Simulation summary

At the rev-vdW-DF2 level, an yttrium substitutional on zirconium (site 2 of 3) in Zr3TiSb2As2 [P3m1, #156] (1 in every 12 substituted) shows a DOS within ~0.4 eV of E_F of 0.431 states/eV per atom. According to DFT-LDA, manganese iron silicide (MnFeSi2) [P4/mmm, #123] has a DOS within ~0.4 eV of E_F of 0.719 states/eV per atom. According to DFT (PBEsol), Lu substituting for Y in YRhSb [F-43m] (1 in 8) has a DOS within ~0.4 eV of E_F of 0.908 states/eV per atom. At the DFT (PBEsol) level, ScTaNi4Ga2 intermetallic [Amm2, #38] shows a DOS within ~0.4 eV of E_F of 0.599 states/eV per atom.